{"compound": "Mg3Mo2Al18", "space_group": "No. 227", "system": "(111) surface plane, terminated by 6 Al over 3 Al", "method": "r2SCAN meta-GGA", "WF [eV]": 4.07}
{"compound": "CuMnVO4", "space_group": "Cmcm", "system": "(010) surface, ending in half a plane of O over Cu, V, 2 O, 2 Mn, 2 O, V, Cu and 4 O", "method": "r2SCAN+U", "outward displacement of the outermost O atoms relative to the slab centre [Å]": 0.01}